Computed values

Formula & Space group & Theory & Field gradient Vzz (Pt) [×10²¹ V/m²] & Field gradient's asymmetry (Pt) \\
\hline
PtPdCa & Imma & r2SCAN & -25.1 & 0.04 \\